First-principles data

Compound	Symmetry	System	Method	Remark	Seebeck coefficient (1e+18 cm⁻³ doping, 900 K) [uV/K]	Seebeck coefficient (1e+19 cm⁻³ doping, 900 K) [uV/K]	Seebeck coefficient (1e+20 cm⁻³ doping, 900 K) [uV/K]	Seebeck coefficient (1e+21 cm⁻³ doping, 900 K) [uV/K]
YBiSn2O7	Imma, No. 74	n-type conduction	r2SCAN+SOC	-	-627	-430	-243	-95
Pb2(HF2)(PF6)F2	P-1, No. 2	n-type conduction	r2SCAN+SOC	-	-811	-612	-414	-214
K2PtC2	P-3m1, No. 164	hole-type charge carriers	HSE06+SOC	-	738	552	353	148
AgV3O8	P21/m	holes	HSE06+SOC	The holes are so heavy that they may hop rather than move in bands, which the calculation assumes	828	629	430	230
Mg2OS	Pmmn, No. 59	n-type conduction	r2SCAN+SOC	-	-592	-395	-210	-84
monoclinic Cu2SiS3	-	n-type conduction	HSE06+SOC	-	-704	-505	-309	-122
YMgCuP2	P3m1, No. 156	n-type conduction	r2SCAN+SOC	The undoped crystal's own electrons and holes change the coefficient by 10 μV/K or more up to 10¹⁹ per cm³ at 600 K and up to 10²⁰ at 900 K, and the second set's often at heavier doping and lower temperature too. Those values, of which some even have their sign reversed, hang on the gap, and on giving electrons and holes the same relaxation time. r2SCAN usually makes a gap too narrow. HSE06 gives these bands a gap of 0.77 eV	8	-127	-280	-134
ScIrSi	Pnma, No. 62	hole-type charge carriers	HSE06+SOC	-	2	3	10	50
1T-ZrS2	P-3m1	holes	r2SCAN+SOC	The undoped crystal's own electrons and holes change the coefficient by 10 μV/K or more up to 10¹⁸ per cm³ at 900 K, and the second set's often at heavier doping and lower temperature too. Those values hang on the gap, and on giving electrons and holes the same relaxation time. r2SCAN usually makes a gap too narrow. HSE06 gives these bands a gap of 1.66 eV	609	499	303	134
Sn2TeSe6	C2/m, No. 12	n-type conduction	r2SCAN+SOC	The undoped crystal's own electrons and holes change the coefficient by 10 μV/K or more up to 10¹⁹ per cm³ at 600 K and up to 10²⁰ at 900 K, and the second set's often at heavier doping and lower temperature too. Those values hang on the gap, and on giving electrons and holes the same relaxation time. r2SCAN usually makes a gap too narrow. HSE06 gives these bands a gap of 0.58 eV	-69	-136	-228	-86
chalcopyrite beryllium silicon nitride	-	hole-type charge carriers	r2SCAN+SOC	-	842	643	445	250
Y3PO3	C2/m, No. 12	hole-type charge carriers	HSE06+SOC	-	683	484	287	97